DFT results

Crystal; Space group; Case; Functional; Result
Nb₃MoN₄; No. 187; point defect C_N (next to 6 Nb), 1-in-16 replacement; HSE; density of states within about 0.4 eV of the Fermi energy 0.220 states/eV per atom
Cr3Si-type Mo₃Pt; -; -; GAM; "Hill-averaged Poisson ratio 0.299; speed of sound (longitudinal, polycrystalline) 5.662 km s⁻¹; transverse sound velocity vt of the polycrystalline aggregate 3.031 km s⁻¹; θD^el 403.0 K"